Computed values

tetragonal strontium titanium oxide (I4/mcm), vacancy-H pair (v$_\text{O}$–H$_\text{i}$), charge +1, on the O site with 2 Ti at 1.96 Å and 4 Sr at 2.67 to 2.85 Å, atom: Ti with 5 O at 1.85 to 1.97 Å and 1 H at 2.04 Å, 2.0 Å from the defect by HSE06 ΔSCF on r²SCAN geometries (remark: such values missed their lab check, which had only other elements; the H fills the vacancy) → Ti 2p core-level shift relative to the perfect crystal -0.24 eV